DFT results

When N_Si in β-silicon nitride (total spin moment of 1 μB in the 0 charge state and 0 μB in the -1 charge state, with a metastable structure in the 0 charge state) is calculated with HISS, the ΔQ in the one-dimensional configuration coordinate diagram (0/-1) is 1.00 amu^½ Å and the largest single-atom relaxation between charge states 0 and -1 is 0.11 Å.